Computed values

Within PBEsol+SOC, Pt5Li in P4/mmm, #123 is found to have a near-Fermi-level density of states (DOS, window half-width ≈ 0.2 eV) of 1.270 states/eV per atom.
Within DFT-LDA, Cr3Co4Zn in R-3m, #166 is found to have a near-Fermi-level density of states (DOS, window half-width ≈ 0.2 eV) of 1.015 states/eV per atom, a spin polarization near E_F of 86.30 % and a largest on-site spin moment of 1.461 Bohr magnetons.
Within r2SCAN meta-GGA, ZrPtIn5 in P4/mmm, #123 is found to have a near-Fermi-level density of states (DOS, window half-width ≈ 0.2 eV) of 0.410 states/eV per atom.
L12 TiIr3 in Pm-3m, #221 was studied in DFT (PBEsol), where its near-Fermi-level density of states (DOS, window half-width ≈ 0.2 eV) equals 0.677 states/eV per atom and its average band velocity magnitude at E_F equals 4.882 10⁵ m/s.
rock-salt lanthanum monoxide was studied in TM, where its near-Fermi-level density of states (DOS, window half-width ≈ 0.2 eV) equals 0.494 states/eV per atom and its average band velocity magnitude at E_F equals 7.180 10⁵ m/s.
HfMnAu4 in P4/mmm, #123 (P = 8 GPa) was studied in HSE06 hybrid DFT, where its near-Fermi-level density of states (DOS, window half-width ≈ 0.2 eV) equals 0.246 states/eV per atom, its spin polarization near E_F equals 19.32 % and its largest on-site spin moment equals 4.452 Bohr magnetons.
Within rev-vdW-DF2, Sr2PtAl in R3m, #160 (uniaxial strain ε = -1% along [11-20]) is found to have a near-Fermi-level density of states (DOS, window half-width ≈ 0.2 eV) of 0.803 states/eV per atom and an average band velocity magnitude at E_F of 4.159 10⁵ m/s.
Ni2Ga2Sn in P-3m1 was studied in SCAN+rVV10, where its near-Fermi-level density of states (DOS, window half-width ≈ 0.2 eV) equals 0.245 states/eV per atom.